DFT results

Compound & Space group & Case & Functional & Remark & Result \\
\hline
AgOCN & P21/m & - & r²SCAN+rVV10 & - & mean phonon frequency (Ag) 83 cm-1; mean phonon frequency (C) 870 cm-1; mean phonon frequency (O) 444 cm-1; mean phonon frequency (N) 592 cm-1 \\
Rh$_3$Fe$_2$Sr & P6/mmm & - & r²SCAN with spin–orbit coupling & - & orbital moments (spins along c, Sr) -0.003 μB; orbital moments (spins along c, Fe) 0.052 μB; orbital moments (spins along c, Rh) 0.044 μB; orbital moments (spins along a, Sr) -0.001 μB; orbital moments (spins along a, Fe) 0.057 μB; orbital moments (spins along a, Rh) 0.038 μB \\
Bi$_8$AuNi$_3$ & R$\bar{3}$ & - & r²SCAN & - & quadrupole coupling size (Au) 105 MHz; highest NQR line (Au) 52.4 MHz \\
TbSF & P4/nmm & missing Tb atom ($\mathrm{v_{Tb}}$) & HSE06 & 4f levels left out & transition level above valence band (-1/-3) 1.16 eV; transition level below conduction band (-1/-3) 1.01 eV \\
Al$_8$Fe$_4$Mg & I4/mmm & - & r²SCAN with spin–orbit coupling & - & orbital moments (spins along c, Fe) 0.048 μB; orbital moments (spins along a, Fe) 0.046 μB \\
Ca$_3$CoC$_3$N$_3$ & P6$_3$/m & at a temperature of 300 K & r²SCAN & - & frequency below which heat is carried (50%) 64 cm-1 \\
rutile TiO2 & P42/mnm & Ru on Ti's site & r²SCAN with HSE06 band edges & - & zero phonon line (hole capture at charge 0) 1.72 eV; relaxation energy (hole capture at charge 0) 0.81 eV; mean phonon energy (hole capture at charge 0) 73 meV; lower bound on the Huang Rhys factor (hole capture at charge 0) 11.1; classical barrier to nonradiative capture (hole capture at charge 0) 0.25 eV; emission peak if radiative (hole capture at charge 0) 0.91 eV \\
Ni$_9$Mg$_2$La & R$\bar{3}$m & - & r²SCAN with spin–orbit coupling & - & orbital moments (spins along a, La) -0.005 μB \\
I4/m Ba2CaWO6(101) on R-3m GeSb2Te4(0001) & - & - & r²SCAN+rVV10 with HSE06 band edges & this method missed its lab check & valence offset (film less substrate) -0.35 eV; conduction offset (film less substrate) 3.77 eV \\
Cu2ZnGeSe2S2 & Fmm2 & holes & HSE06 with spin–orbit coupling & - & Seebeck coefficient at 900 K (doping 1e+18 per cm³) 673 μV/K; Seebeck coefficient at 900 K (doping 1e+19 per cm³) 482 μV/K; Seebeck coefficient at 900 K (doping 1e+20 per cm³) 296 μV/K; Seebeck coefficient at 900 K (doping 1e+21 per cm³) 157 μV/K \\
tetragonal barium titanate & - & native O interstitial ($\mathrm{O_{i}}$) & HSE06 & further charges may be stable; By its imaginary polar vibration the perfect crystal would distort at 0 K, and these numbers are for the undistorted form & transition level above valence band (+1/0) 0.67 eV; transition level below conduction band (+1/0) 2.68 eV; transition level above valence band (0/-2) 2.63 eV; transition level below conduction band (0/-2) 0.72 eV \\
Zn$_3$Ag$_6$F$_{14}$ & P3 & - & r²SCAN shifted to the HSE06 gap & - & refractive index at 589 nm 0.82 \\